Computed values

BEEF-vdW predicts that Zr3Ti3Sn2 (P-6m2) (1 + 1 superlattice) has a formation energy of -0.26 eV per atom.